First-principles data

With vdW-DF2, we obtain for AsH₃/TiN(111) (Ti-terminated, clean) (coverage 1.08 × 10¹⁴ cm⁻², molecular state) (remark: the same calculation in r2SCAN+rVV10 missed its lab check; at best metastable, as a reacted form is lower in r2SCAN+rVV10) an adsorption energy (negative if bound) of -0.64 eV.